First-principles data

RuAl in Pm-3m, Pd migration by the vacancy mechanism, starting from Pd on Al's site and a vacancy of Al, whose lowest pair has Pd moved to Ru's site / optB86b-vdW on r2SCAN geometries (remark: not checked against measurements; a structure wasn't relaxed in its final electronic state; a lower, disordered structure isn't counted; an upper bound; activation energies built on it missed their lab check) / 3D migration barrier: 3.17 eV / energy of the highest solute–vacancy exchange transition state above the lowest-energy solute–vacancy pair: 1.07 eV
ScAl in Pm-3m, Bi migration by the vacancy mechanism, starting from Bi on Sc's site and a vacancy of Sc, whose lowest pair has Bi moved to Al's site / RPBE on r2SCAN geometries (remark: not checked against measurements; the whole cell distorts, so it may depend on the cell's size; an upper bound; activation energies built on it missed their lab check) / 3D migration barrier: 1.34 eV / energy of the highest solute–vacancy exchange transition state above the lowest-energy solute–vacancy pair: 1.28 eV
NbB₂ (niobium diboride) in P6/mmm, Si hopping between interstitial positions / optB86b-vdW on r2SCAN geometries (remark: not checked against measurements) / migration barrier within the (001) plane: 3.36 eV / upper bound on the migration barrier for three-dimensional diffusion: 3.36 eV / solution energy at the highest saddle point, relative to bulk Si: 10.91 eV / energy of the true interstitial relative to the lowest-energy configuration, in which it occupies a host site: 2.88 eV / migration barrier for purely interstitial diffusion, without occupying a host lattice site: 0.49 eV
TaTiN₂ in I4₁/amd, Ga diffusing by the vacancy mechanism, ordered alloy, substitutional on the N site, paired with a N vacancy / optB86b-vdW on r2SCAN geometries (remark: not checked against measurements; activation energies built on it missed their lab check) / migration barrier within the (001) plane: 2.76 eV / upper bound on the migration barrier for three-dimensional diffusion: 2.81 eV / energy of the highest solute–vacancy exchange transition state above the lowest-energy solute–vacancy pair: 2.76 eV
diffusion of the interstitial H along the coincidence interface of Al-terminated θ-CuAl2(001) with two sheets of graphene, matched at 3:20 surface cells, rotated by 15°, graphene strained by 3.5% and -0.4% / r2SCAN+rVV10 (remark: the same calculation in r2SCAN missed its lab check; an idealized interface) / diffusion barrier along [010]: 0.61 eV / diffusion barrier along [-100]: 0.61 eV / excess migration barrier over bulk for the easiest direction: 0.54 eV / migration barrier in the easiest direction minus the bulk's, plus the segregation energy: -0.01 eV
Ni2Al3 in P-3m1, Na migration by the vacancy mechanism, on Al's site, paired with a vacancy of Al / r²SCAN (remark: not checked against measurements; an upper bound; activation energies built on it missed their lab check) / migration barrier within the (001) plane: 2.20 eV / upper bound on the migration barrier for three-dimensional diffusion: 2.50 eV / energy of the highest solute–vacancy exchange transition state above the lowest-energy solute–vacancy pair: 1.78 eV
bcc tantalum, Zn–vacancy pair moving on the Ta sublattice, path: the lowest for long-range travel / RPBE / E_mig: 0.83 eV
diffusion of the pair of substitutional Si and a vacancy on Al sites along the Σ11 (113)[1-10] symmetric tilt grain boundary in L12 Al3Sc / RPBE (remark: not checked against measurements; a lower path may exist) / diffusion barrier along [1-10]: 0.93 eV / diffusion barrier along [33-2]: 1.10 eV / excess migration barrier over bulk for the easiest direction: -0.05 eV / migration barrier in the easiest direction minus the bulk's, plus the segregation energy: -0.17 eV
hexagonal lanthanum oxide, Ca–vacancy pair moving on the La sublattice, path: the lowest for long-range travel within one plane, charge -4 / r²SCAN (remark: the pair may not be bound; not checked against measurements) / E_mig: 1.74 eV
C-type scandium oxide, P hopping between interstitial positions, path: the lowest for long-range travel, charge -1 / r²SCAN (remark: not checked against measurements) / E_mig: 1.21 eV
HfN in Fm-3m, Rh migration by the interstitial mechanism / RPBE on r2SCAN geometries (remark: not checked against measurements) / 3D migration barrier: 0.93 eV / solution energy at the highest saddle point, relative to bulk Rh: 8.67 eV / energy of the true interstitial relative to the lowest-energy configuration, in which it occupies a host site: 0.65 eV / migration barrier for purely interstitial diffusion, without occupying a host lattice site: 0.28 eV
MoN (molybdenum mononitride) in Pnma, In hopping between interstitial positions, setting with b shortest and a longest / r²SCAN (remark: not checked against measurements; the perfect host can distort, which makes this less sure) / diffusion barrier along [010]: 3.13 eV / upper bound on the migration barrier for three-dimensional diffusion: 3.43 eV / solution energy at the highest saddle point, relative to bulk In: 13.93 eV / energy of the true interstitial relative to the lowest-energy configuration, in which it occupies a host site: 3.02 eV / migration barrier for purely interstitial diffusion, without occupying a host lattice site: 0.66 eV
WC (tungsten carbide) in P-6m2, In diffusing by the vacancy mechanism, substitutional on the W site, paired with V_W / PBEsol on r2SCAN geometries (remark: not checked against measurements; activation energies built on it missed their lab check) / migration barrier within the (001) plane: 4.28 eV / upper bound on the migration barrier for three-dimensional diffusion: 4.28 eV / energy of the highest solute–vacancy exchange transition state above the lowest-energy solute–vacancy pair: 1.73 eV
diffusion of the pair of substitutional S and a vacancy on Ni sites along the (011) twin boundary in MnP-type NiSi / r²SCAN (remark: not checked against measurements) / diffusion barrier along [01-1]: 2.42 eV
Hf (hafnium) in P6₃/mmc, Rh diffusing by the vacancy mechanism, substitutional on the Hf site, paired with V_Hf / RPBE on r2SCAN geometries (remark: not checked against measurements) / migration barrier within the (001) plane: 0.69 eV / upper bound on the migration barrier for three-dimensional diffusion: 0.73 eV / energy of the highest solute–vacancy exchange transition state above the lowest-energy solute–vacancy pair: 0.69 eV / Eb(solute–vacancy), with Eb > 0 for attraction: 0.13 eV
diffusion of the interstitial N along the (211) twin boundary in C11b WSi2 / r²SCAN (remark: not checked against measurements) / diffusion barrier along [1-20]: 1.21 eV / diffusion barrier along [21-5]: 1.21 eV / excess migration barrier over bulk for the easiest direction: 0.32 eV / migration barrier in the easiest direction minus the bulk's, plus the segregation energy: -1.92 eV
MgO in Fm-3m, Fe migration by the interstitial mechanism, path: the lowest for long-range travel, charge +2 / r²SCAN (remark: not checked against measurements) / E_mig: 0.27 eV
diffusion of the pair of substitutional P and a vacancy on Ni sites along the Σ9 (221)[1-10] symmetric tilt grain boundary in CsCl-type NiAl / r²SCAN (remark: not checked against measurements; a path might leave an antisite behind; a lower path may exist) / diffusion barrier along [11-4]: 2.70 eV / excess migration barrier over bulk for the easiest direction: 0.17 eV / migration barrier in the easiest direction minus the bulk's, plus the segregation energy: -1.75 eV
IrO₂ (iridium oxide) in P4₂/mnm, Sb hopping between interstitial positions / RPBE on r2SCAN geometries (remark: not checked against measurements; a structure wasn't relaxed in its final electronic state) / diffusion barrier along [001]: 0.54 eV / 3D migration barrier: 1.62 eV / solution energy at the highest saddle point, relative to bulk Sb: 5.79 eV / energy of the true interstitial relative to the lowest-energy configuration, in which it occupies a host site: 0.23 eV / migration barrier for purely interstitial diffusion, without occupying a host lattice site: 0.32 eV
α-alumina, Au hopping between interstitial positions, path: the lowest for long-range travel, charge +1 / PBEsol (remark: not checked against measurements) / E_mig: 0.95 eV / ΔVm (> 0 if the migration barrier rises under compression): -0.1 Å^3 / biaxial strain sensitivity of the activation energy for migration, (001) plane, tension positive: -42 meV/% / lowest (signed) strain coefficient of the migration energy among orientations, under uniaxial tension along [100]: -87 meV/% / maximum strain derivative of the migration barrier over orientations, uniaxial stress along [100] (tensile strain positive): 97 meV/%
diffusion of the pair of substitutional Al and a vacancy on Si sites along the Σ5 (310)[001] symmetric tilt grain boundary in fluorite CoSi2 / PBEsol (remark: not checked against measurements; a lower path may exist) / diffusion barrier along [001]: 2.06 eV / diffusion barrier along [1-30]: 2.06 eV / excess migration barrier over bulk for the easiest direction: 0.21 eV / migration barrier in the easiest direction minus the bulk's, plus the segregation energy: -1.68 eV
diffusion of the substitutional Mo–Al-vacancy pair along the Σ3 (112)[1-10] STGB of CsCl-type IrAl / RPBE (remark: not checked against measurements; not relaxed in its magnetic state) / diffusion barrier along [1-10]: 2.70 eV
AuAl2 in Fm-3m, Co migration by the vacancy mechanism, on Al's site, paired with a vacancy of Al / PBEsol on r2SCAN geometries (remark: not checked against measurements; activation energies built on it missed their lab check) / 3D migration barrier: 1.31 eV / energy of the highest solute–vacancy exchange transition state above the lowest-energy solute–vacancy pair: 1.31 eV
NiSi2 in Fm-3m, Rh migration by the vacancy mechanism, on Si's site, paired with a vacancy of Si / r²SCAN (remark: not checked against measurements; a lower, disordered structure isn't counted; an upper bound; activation energies built on it missed their lab check) / 3D migration barrier: 1.66 eV / energy of the highest solute–vacancy exchange transition state above the lowest-energy solute–vacancy pair: 0.83 eV